Simulation summary

crystal & space group & system & method & E$_{vac}$ − E$_F$ [eV] \\
\hline
C15 V$_2$Ta(111) surface & - & top layer 3 V, then Ta & DFT-r2SCAN & 4.39 \\
Mn$_2$LaSi$_2$B(101) surface & #123 & top layer MnB, then Si & DFT-r2SCAN & 4.64 \\